First-principles data

Q: What does transition-state theory on rev-vdW-DF2//r²SCAN+rVV10 give for the reaction SiH3CH3(g) → SiH3* + CH3* (dissociative adsorption) at the two atoms of one dimer (bare Si and bare Si) on 2×1-reconstructed Si(001), otherwise H-terminated (2.36 nm² simulation cell) (remark: r2SCAN+rVV10 missed its lab check on barriers)?
A: The log10 k (s⁻¹) for barrier crossing from the adsorbed state, 800 °C is 6.8 and the log10 k (s⁻¹) for barrier crossing from the adsorbed state, 1000 °C is 7.7.

Task: estimate the r²SCAN+rVV10 result for F2 adsorbed on chlorinated monoclinic HfO2(-111), with 2.3 terminal Cl and 6.9 bridging Cl per nm² (coverage 0.76 per nm², intact) (remark: not checked against measurements; at best metastable, as a reacted form is lower in r2SCAN+rVV10).
Answer: adsorption energy (negative if bound) -0.27 eV

Q: What does r²SCAN+rVV10 give for the reaction C2H4(g) → C2H4* (addition to dangling bonds; one C atom bonds to the bare site) at a bare Si atom on otherwise H-terminated 4H-SiC(0001) (neighbouring Si atom carrying H, lateral cell area 0.98 nm²)?
A: The C-Si bond length of the newly formed bond in the product is 1.92 Å.

Q: What does CCSD(T)//PBE0-D3(BJ) give for the gas-phase reaction Ir(allyl)(CO)3 → Ir(CO)3 + allyl (remark: not checked against measurements; the program warned about an electronic state)?
A: The reaction enthalpy for bond cleavage at 298 K is 276.9 kJ mol⁻¹.